First-principles data

According to PBE0-D3(BJ) on r²SCAN+rVV10 geometries, the reaction Si-O + H2 → Si-H + H-O of one molecule with one Si-O bond in amorphous SiO2 (at one 1.62 Å bond picked for a low transition state, with the attacked Si bonded to 4 O, and the leaving O to 2 Si at an angle of 132° to the bond) (remark: barely checked against measurements; a learned potential made the glass; probably about 0.2 eV too low, to judge by coupled cluster on molecules) has a transition-state energy (relative to the free gas and the empty glass) of 2.05 eV and an activation barrier (from the molecule's lowest state beside the bond) of 2.17 eV.

At the HSE06 on r²SCAN geometries level, the 6 Ga atoms in non-crystalline In–Ga–Zn oxide with [In]:[Ga]:[Zn] = 5:1:6 (no defects, quench #1) (remark: such values missed their lab check; a learned potential made the glass) shows a mean size of the quadrupole coupling C_Q of ⁷¹Ga (over all) of 19.4 MHz and a mean size of the quadrupole coupling C_Q of ⁷¹Ga (over the 5 bonded to 4 O) of 18.6 MHz.

According to ωB97M-V//ωB97X-D3(BJ), gaseous VOBr2⁻ (triplet, anion of: dibromooxovanadium) (remark: the singlet is spin-contaminated, so the true gap is probably about twice this) has an electronic energy of the singlet relative to the triplet of 0.35 eV.

At the PBEsol ΔSCF on r²SCAN+rVV10 geometries level, a C atom (in C5H5Mg; bonded to H, 2 C and Mg; one of 3 alike) of reacted MgCp2 (split into C5H5Mg (on O and Zn) and C5H5 (on In)) on bare a-InGaZnO₄ surface (θ = 0.86 nm⁻²) (remark: its lab check passed, but had no case like this; one small patch, and a learned potential made the glass; other products may be lower) shows a core-level C 1s binding energy (from the vacuum level of the adsorbate-free surface, calibrated to one measured line) of 290.14 eV.

According to r²SCAN+rVV10//rev-vdW-DF2, CH₃CH(C)CH₃* → CH₃C(C)CH₃* + H* on Al/Co-terminated CoAl(110) (remark: not checked against measurements; the slab's lower magnetic state isn't used) has a reaction energy (each species adsorbed separately) of -0.34 eV.

At the ωB97X-D3(BJ) level, gaseous ZnCl2(py) (name: dichloro(pyridine)zinc) shows a Zn-Cl distance (center to ligand) of 2.152 Å, a Zn-N distance of 2.071 Å, a Cl-Zn-Cl angle of 145 degrees and a Cl-Zn-N angle of 108 degrees.

At the r²SCAN+rVV10 level, SiH₃/hydroxylated m-ZrO₂(1̄11), bridging OH density 4.5 nm⁻² (non-dissociative adsorption, θ = 0.75 nm⁻²) (remark: a bond of the surface opens) shows a deformation energy of the surface of 1.85 eV, a deformation energy of the adsorbate of 0.52 eV, an interaction energy of the deformed adsorbate and surface of -3.90 eV, a nonlocal dispersion term of the adsorption energy of -0.19 eV, a zero-point energy change on adsorption of 0.16 eV and a highest harmonic wavenumber of the adsorbate of 2107 cm-1.

According to optB88-vdW//rev-vdW-DF2, AlBr₂Cl adsorbed on the Al-terminated Al₃Ta(110) surface (remark: the same calculation in rev-vdW-DF2 missed its lab check on binding energies) has a harmonic free energy of adsorption at 10 Pa (200 °C) of -1.03 eV, a harmonic free energy of adsorption at 10 Pa (300 °C) of -0.76 eV and a harmonic free energy of adsorption at 10 Pa (400 °C) of -0.50 eV.

At the ωB97X-V level, the gas-phase transition state en route from MoOF₄ and NH₃ to the addition product Mo(NH₂)(OH)F₄ (reaction path with 2S+1 = 1) shows a H-N distance (breaking bond) of 1.48 Å, a H-N Mayer bond order (breaking bond) of 0.26, a Mo-N distance (forming bond) of 2.12 Å, a Mo-N Mayer bond order (forming bond) of 0.87, a H-O distance (forming bond) of 1.09 Å and a H-O Mayer bond order (forming bond) of 0.65.

According to transition-state theory on optB88-vdW//r²SCAN+rVV10 (no better than guessing on published processes), the initial uptake of RuO4 after the inhibitor ethanethiol (100 Pa; a layer with a one-molecule gap in each cell wherever it stays) on adsorbate-free TiN(100) versus a-Si₃N₄ with coverages of 4.3 NH₂ nm⁻² and 4.3 NH nm⁻² (at 10 Pa precursor) (remark: r2SCAN+rVV10 missed its lab check on sticking probabilities; first steps on ideal surfaces, not a film's selectivity; one patch of a glass that a learned potential made; the limits are for a further step that takes 1 s or no time; the slab has a lower form; this approach missed its lab check on selectivity; uptake on TiN(100) is rough) has a lower limit of log10 of the uptake rate on TiN(100) over that on Si3N4 (350 °C) of 6.7 and a upper limit of log10 of the uptake rate on TiN(100) over that on Si3N4 (350 °C) of 8.4.

According to rev-vdW-DF2, SiCl(CH3)3 adsorbed on W(110) (remark: this method missed its lab check) has an adsorption energy (negative if bound) of -0.67 eV and a formation energy (against CH4(g), SiH4(g), HCl(g) and H2(g)) of -1.01 eV.

According to RPBE + harmonic transition-state theory on rescaled r²SCAN geometries and vibrations, H migration by the interstitial mechanism in TiAlN2 (I41/amd) (no tunneling, in the fastest direction, within the (001) plane) (remark: not checked against measurements; most of the impurity would be trapped at vacancies, so a measured diffusivity would be lower) has a log10 of the diffusivity in m²/s (100 °C) of -9.9, a log10 of the diffusivity in m²/s (400 °C) of -8.5, a log10 of the diffusivity in m²/s (800 °C) of -7.8, an activation energy of diffusion (Arrhenius slope at 400 °C) of 0.24 eV and a log10 of the diffusion prefactor D0 in m²/s (400 °C) of -6.7.

According to ωB97M-V//ωB97X-D3(BJ), the gas-phase dissociative electron attachment e⁻ + CoOBr2 → CoOBr⁻ + Br (remark: not checked against measurements; unsure, as CCSD(T) disagrees) has a thermochemical threshold energy at 0 K of -1.96 eV.

At the r²SCAN on HSE06 geometries level, the divacancy in diamond (C) (charge 0, spin 1, about C2 symmetry, nucleus: C with 4 C at 1.53 to 1.55 Å, 2.43 Å from the atom with the most spin, mean of 6 alike) (remark: the ground state is unsure; may be spin-contaminated) shows a net spin on the atom (in its Voronoi cell) of 0.033 electrons.

According to PBEsol, the band of the symmetric C-H stretch of CH3 bonded to C (one mode per cell) at the reacting site before the step Et* + H* → C2H6 (earlier: C2H6 dissociates at a bond to H) on clean (0001) surface of ruthenium (cell area 1.0 nm²) (remark: not checked against measurements) has an infrared intensity (per cell, field normal to the surface) of 11 km/mol.

According to optB88-vdW//rev-vdW-DF2, the reaction AlH3Cl* + TiCl3* → TiHCl3* + AlH2Cl* on Al-terminated γ-TiAl(110) (remark: the same calculation in rev-vdW-DF2 missed its lab check; a bond is so stretched that an adsorbate may be little more than its pieces) has an activation barrier from the separately adsorbed reactants of 0.12 eV.

At the LC-ωPBE-D3(BJ)/SMD//B3LYP-D4 with no outer waters level, the displacement of 2 H₂O from aqueous [In(H₂O)₆]³⁺ by one C₄H₄O₆²⁻ ion to form [In(C₄H₄O₆)(H₂O)₄]⁺ (ligand, in any protonation state: L-tartrate) (remark: the same calculation in ωB97M-V/SMD missed its lab check; the method's mean absolute error on like measurements is 8.8 log units) shows a log10 of the binding constant at 25 °C of 15.3.

At the LDA level, planar-constrained hexagonal h-Al₀.₆₇Sc₀.₃₃N doped with Ti on 6.25% of cation sites and charge-balanced by 2.08% cation vacancies (zero stress, one Al₂₈Sc₁₆Ti₃N₄₈ special quasirandom structure (SQS)) (remark: the same calculation in HSE06 missed its lab check) shows a calculated band gap (counting any defect levels) of 1.19 eV.

At the LDA level, Be-Hf co-doped wurtzite AlN with 12.5% Be and 12.5% Hf on the cation sites (zero stress, one Al₃₆Be₆Hf₆N₄₈ special quasirandom structure (SQS)) (remark: not checked against measurements) shows a lattice constant a of 3.136 Å and a lattice constant c of 4.864 Å.

At the r²SCAN+rVV10//rev-vdW-DF2 level, splitting of chemisorbed CH₂OH into adsorbed CHOH and a hydrogen adatom on Si-terminated Mo₅Si₃(110) (remark: not checked against measurements) shows a reaction energy (each species adsorbed separately) of -0.01 eV.

According to transition-state theory on rev-vdW-DF2//r²SCAN+rVV10, the reaction O-H* + MoO2Cl2 → O-MoO2Cl* + HCl at a full inhibitor layer of CF3COOH (bound by CF3COOH + OH* → C2O2F3* + H2O; 3.6 per nm²) on a-Al₂O₃ with a surface OH coverage of 7.2 per nm² (supercell area 1.11 nm², p_gas = 10 Pa) (remark: not checked against measurements; an unconfirmed saddle; one patch of a glass that a learned potential made; the slab has a lower form; with estimated vibrations) has a Arrhenius activation energy of the reaction from the adsorbed state (400 °C) of 1.46 eV, a log10 of the rate constant of the reaction from the adsorbed state in s⁻¹ (400 °C) of 2.3 and a log10 of the reaction probability per collision (400 °C) of -11.9.

According to HSE06, substitutional phosphorus on the nitrogen site in β-Si₃N₄ (minimum-energy configuration at every charge state) (remark: not checked against measurements) has a relaxation volume (charge +2, Fermi level at the valence band top) of 12.6 Å³, a relaxation volume (charge +2, Fermi level at the conduction band bottom) of 17.0 Å³, a slope of the formation energy with tensile biaxial strain in the (001) plane (charge +2, Fermi level at the valence band top) of -595 meV/% and a slope of the formation energy with tensile strain under uniaxial stress along [100] (charge +2, Fermi level at the valence band top) of -171 meV/%.

At the rev-vdW-DF2//r²SCAN+rVV10 level, H2 adsorbed on bare WC(0001), ending in W (0.88 nm² supercell) (remark: not checked against measurements) shows a molecular adsorption energy (negative if bound) of -0.45 eV.

At the PBEsol level, the band of the Si-H stretch of SiH2 bonded to Cl and Si (2 modes per cell) at the reacting site before the step SiH2Cl* → SiH* + HCl(g) (at two bonded surface atoms (Si-SiH2Cl and Si-H)) on otherwise hydrogen-terminated Si(110) surface (cell area 1.3 nm²) shows a mean length of the stretching bonds of 1.497 Å.